DFT results

MgBeTi2V2O8 [C2221] by r2SCAN+U -> lead of parallel spins over the best other order -231 meV per magnetic atom
vanadium monoxide [Cmcm] by r2SCAN+U -> lead of parallel spins over the best other order -423 meV per magnetic atom